Within DFT-PBEsol, AlGaPBi [Cc] is found to have a volume per atom of 25 Å^3/atom.
Hg3Zn2Te5 [I-4m2] (uniaxially strained by +1.2% along [001]) was studied in PET-OMAD-S+D3(BJ) (machine-learned potential), where its strain energy equals 0.323 meV/atom and its uniaxial stress (+ tensile, − compressive) equals 0.275 GPa.
Within PET-MAD-S 1.6 (machine-learned potential), PtPd2Al [P4/mmm] is found to have a wavenumber of the lowest-lying optical phonon at the Brillouin zone centre (negative if imaginary) of 115.5 cm^-1.
Within DFT (r2SCAN), ZrCuAg2 [I4/mmm] (remark: without LO-TO splitting) is found to have a highest-frequency Γ mode without LO–TO splitting of 204 cm^-1.
KGaSe2 [C2/c] (+2.4% (001) biaxial strain) was studied in WC, where its strain energy equals 2.126 meV/atom and its average in-plane normal stress (+ tensile, − compressive) equals 0.501 GPa.
HfCoV2Ge2 [I4mm] was studied in hybrid DFT (HSE06), where its average DOS within approximately ±0.4 eV of the Fermi level equals 0.506 states/eV per atom.
Within hybrid DFT (HSE06), ZnO (zinc(II) oxide) is found to have a theoretical electronic band gap of 2.3 eV. In the lab, it shows a band gap of 3.3 eV (298 K).
Within DFT (r2SCAN), AgIn2AsS2 [I-4m2] (at 4 GPa) (remark: without LO-TO splitting) is found to have a highest-frequency Γ mode without LO–TO splitting of 317 cm^-1.
Ti3ZnIn2 [P4/mmm] was studied in PET-OMat-S (machine-learned potential), where its highest Γ-point phonon frequency of the simulation cell equals 256.1 cm^-1.
Within DFT (r2SCAN), SrCa5O6 [C2/m] (remark: without LO-TO splitting) is found to have a highest-frequency Γ mode without LO–TO splitting of 479 cm^-1.
Hf3Al2B4 [R32] (+1.6% strain along [1-100], no Poisson relaxation) was studied in DFT (r2SCAN), where its wavenumber of the lowest-lying optical phonon at the Brillouin zone centre (negative if imaginary) equals 111.5 cm^-1.
Within B3PW91, CsK2TlCl4 [P2/m] is found to have a volume per atom of 36 Å^3/atom.
TaMoW2 [Fm-3m] (using the TaNbW2 cell parameters) was studied in DFT (LDA) (remark: doubtful), where its average Fermi velocity equals 7.973 10⁵ m/s.
Within SOGGA, Sn7Ge [Cm] (at a pressure of 6 GPa) is found to have a theoretical electronic band gap of 0.0 eV.
Within DFT-PBEsol, AlHfNbO6 [P-31c] is found to have a Debye temperature from elastic wave velocities of 586.8 K.
Fr2NaGaF6 [Fm-3m] was studied in DFT (r2SCAN), where its wavenumber of the lowest-lying optical phonon at the Brillouin zone centre (negative if imaginary) equals 65.47 cm^-1.